formula; space group; method; calculated VBM–CBM gap [eV]
TaWMoAsP2; Cm; DFT (LDA); 0.00